Simulation summary

formula	symmetry	functional	net magnetic moment μ [μ_B/atom]
tetragonal molybdenum dioxydichloride	P4/mbm, No. 127	DFT (PBE)	0.00
GdInSe2	R-3m	r²SCAN+rVV10	0.00